PET-MAD-S 1.6 (machine-learned potential) run on ordered Si0.5Ge0.25Sn0.25 [Pmm2], Sn_{i}^0 defect, 32-atom cell, μ_i = μ_i(pure element) finished: formation energy = 3.67 eV
PBEsol run on ordered Hf0.5Zr0.5Se2 (100) [I-4m2], 7.9 Å thick finished: mean distance to the nearest neighbour = 2.547 Å, shortest distance between two atoms = 2.473 Å
r2SCAN run on HfZr3C4 [Pm-3m], V substituting for Zr, 1 in 12 finished: substitution energy = 1.98 eV
PBE+D3(BJ) run on dithallium oxide (Tl2O) [R-3m], nanosheet, 2 layers thick finished: mean distance to the nearest neighbour = 2.555 Å, height between the outermost atoms = 9.454 Å, mean spacing of the layers = 6.395 Å